Calculated properties

According to PBE+D3(BJ), SnZrSe$_{4}$ in P-3m1, no. 164 (+1.2% equibiaxial strain in (0001)) (remark: doubtful: the gap is so narrow that the bands may be inverted) has a hole effective mass m$_{h}$* harmonically averaged over directions of 0.426 m0. According to PBEsol, δ-MgB$_{2}$H$_{8}$ (+0.5% equibiaxial strain in (100)) has a hole effective mass m$_{h}$* harmonically averaged over directions of 2.023 m0, a strain energy of 0.047 meV/atom and a direction-averaged in-plane stress σ$_{ip}$ (positive for tension) of 0.186 GPa. At the PBE level, CdCa$_{5}$O$_{6}$ in Cm, no. 8 (-0.75% [100] uniaxial strain) shows a hole effective mass m$_{h}$* harmonically averaged over directions of 2.069 m0. According to PBEsol, TiZrSr$_{2}$O$_{6}$ in I4/m, no. 87 (-1.5% equibiaxial strain in (110)) (remark: doubtful) has a hole effective mass m$_{h}$* harmonically averaged over directions of 1.990 m0. At the PBEsol level, K$_{2}$SbNbO$_{6}$ in P4/mmm, no. 123 (remark: doubtful) shows a hole effective mass m$_{h}$* harmonically averaged over directions of 1.211 m0. At the PBEsol level, HfGeO$_{4}$ in P-4m2, no. 115 (remark: doubtful) shows a hole effective mass m$_{h}$* harmonically averaged over directions of 1.549 m0. According to PBE, GeSc2S2Te2 in I-4m2 has a hole effective mass m$_{h}$* harmonically averaged over directions of 0.244 m0. At the PBE level, AlB$_{2}$N$_{3}$ in Fmm2, no. 42 (1.5 GPa) (remark: doubtful) shows a hole effective mass m$_{h}$* harmonically averaged over directions of 1.382 m0. At the PBE+D4 level, Zn$_{4}$Se$_{2}$STe in Pm, no. 6 (-1.5% equibiaxial strain in (010)) shows a hole effective mass m$_{h}$* harmonically averaged over directions of 0.253 m0. According to PBEsol, Rb$_{2}$GeSe$_{3}$ in C2/m, no. 12 has a hole effective mass m$_{h}$* harmonically averaged over directions of 1.522 m0. According to r²SCAN, AlGa$_{2}$InSb$_{4}$ in Cm, no. 8 has a hole effective mass m$_{h}$* harmonically averaged over directions of 0.096 m0. According to LDA, tetragonal TiPbO$_{3}$ in P4mm, no. 99 (-0.8% equibiaxial strain in (110)) has a hole effective mass m$_{h}$* harmonically averaged over directions of 0.427 m0, a strain energy of 1.124 meV/atom and a direction-averaged in-plane stress σ$_{ip}$ (positive for tension) of -1.888 GPa.